MnFe2 (C2/m) by MACE-MPA-0 (machine-learned potential) (remark: doubtful) -> energy of formation 0.1 eV per atom
Nb2W2Se7Te (P3m1) by PBE+D3(BJ) -> energy of formation -0.6 eV per atom
ScCu2AlO4 (C2/m) by SevenNet-l3i5+D3(BJ) (machine-learned potential) -> energy of formation -2.2 eV per atom
TaNiGeSi (Pmn21) by LAK (remark: doubtful: it includes the strain energy of another functional's geometry) -> energy of formation 0.0 eV per atom
BaSrHf2O6 (I-42m) by PBEsol (remark: doubtful) -> energy of formation -3.4 eV per atom
Mg6SeTe5 (P3m1) by PBEsol -> energy of formation -0.9 eV per atom
Y2Sc3GaN6 (C2/m) by PBE -> energy of formation -1.4 eV per atom
Mg3Cd3S4Se2 (Cm) by SevenNet-l3i5 (machine-learned potential) -> energy of formation -0.9 eV per atom